Simulation summary

crystal	symmetry	theory	theoretical band gap [eV]	experimental value
BaZrSe3	P-1	HSE06	2.20	-
RbRa2Nb3O10	Cmc21, No. 36	HSE06	4.08	-
Tl2Ag2TeS	Pmc21, No. 26	HSE06	1.23	-
K3NbSe4	Cmc21, No. 36	PBE	1.79	-
copper bismuth oxide	I4cm, No. 108	r2SCAN	1.43	Bi2CuO4 (phase not stated): band gap 1.5 eV (photocathode material)
Cs2ZrAs2	Ibam	HSE06	1.16	-
AgAlSiTe4	I-4, No. 82	HSE06	1.96	-
TlRaAlF6	P4/nmm, No. 129	HSE06	6.44	-
BiMgO2Cl	P4mm	HSE06	3.42	-
Ag3Al2Te4I	Cm, No. 8	r2SCANh	1.19	-
Cs2Pd2Se5	Fmmm	HSEsol	1.00	-
SrWN3	P1	HSE06	1.99	-
LiVRh2	Fm-3m, No. 225	HSE06	0.00	-
Cs5Zr2Br2F11	I4/mmm, No. 139	HSE06	5.40	-
SrSnN2	R-3m	HSE06	2.16	-
CaPtO3	R-3, No. 148	r2SCAN+U	2.09	-